Task: estimate the PBEsol result for the (110) facet of zinc-blende TiC (6.7 Å slab).
Answer: calculated E_g (direct) 0.544 eV